PBE+D3(BJ) run on ordered MoS₀.₇₅Te₁.₂₅ in Pm, No. 6, -1.5% biaxial strain in the (001) plane finished: mean atomic volume = 21.4 A^3/atom
PBEsol run on GeHgLi₂O₄ in C222₁, No. 20 finished: electron band mass = 0.38 m₀
PBEsol+SOC run on HfW2TiSi8 in Amm2, on the lattice of HfZr2TiSi8 finished: DOS near E_F (about ±0.4 eV) = 0.522 states/eV per atom
r²SCAN run on CGeSn₄ in Imm2, No. 44 (remark: doubtful: it includes the strain energy of another functional's geometry) finished: enthalpy of formation = 0.63 eV/atom
PET-OMat-S (machine-learned potential) run on C15 NaPt2 in Fd-3m finished: polycrystalline shear modulus in the Voigt-Reuss-Hill approximation = 55.62 GPa, VRH Young's modulus = 144.5 GPa, stiffness matrix element C11 = 178.1 GPa, stiffness matrix element C12 = 90.57 GPa, stiffness matrix element C44 = 65.30 GPa, Poisson's ratio from the Hill-averaged bulk and shear moduli = 0.299
PBEsol run on AgCuInSn in Pm, No. 6, at 3 GPa finished: mean atomic volume = 18.8 A^3/atom
rVV10 run on Sn in Fm-3m finished: DOS near E_F (about ±0.4 eV) = 0.557 states/eV per atom, energy relative to the β-Sn phase = 19.33 meV per atom
PBEsol run on AlCu₆Pb in Pmm2, No. 25 finished: calculated band gap = 0.00 eV
rigid-ion Morse (force field) run on GeO₈Ti₂Zr in Cm, No. 8 finished: mean atomic volume = 11.9 A^3/atom
vdW-DF run on Bi₂Te₃, two-dimensional structure finished: CBM depth below vacuum = 4.54 eV
HSEsol run on GeC7 in P-43m finished: calculated min. direct gap = 3.443 eV
HSE06 run on AsGa finished: calculated min. direct gap = 0.942 eV [experimental value: band gap 1.35 eV (direct)]
PBE+D3(BJ) run on AuI₄Li in P2₁/c, No. 14, +1% biaxial strain in the (001) plane finished: electron band mass = 0.73 m₀
PBE run on KPd2O3 in R-3m, -1% biaxial strain in the (0001) plane finished: strain energy = 1.826 meV per atom, average in-plane normal stress (+ tensile, − compressive) = -1.610 GPa
r²SCAN run on 2H-AsIn finished: polycrystalline shear modulus in the Voigt-Reuss-Hill approximation = 28.35 GPa, VRH Young's modulus = 73.02 GPa, stiffness matrix element C11 = 98.84 GPa, stiffness matrix element C12 = 42.13 GPa, stiffness matrix element C13 = 29.76 GPa, stiffness matrix element C33 = 115.0 GPa [experimental value: AsIn (F-43m): Young's modulus 74 GPa; AsIn (zincblende, F-43m): shear modulus 31.4 GPa (isotropic polycrystal average)]
rev-vdW-DF2 run on BePbS₂ in P3m1, No. 156 finished: theoretical density = 5.416 g/cc, average nearest-neighbor distance = 2.349 Å, cell length a = 3.623 Å, lattice parameter c = 15.12 Å, average distance from the Be site to the atoms in its nearest-neighbour shell = 2.154 Å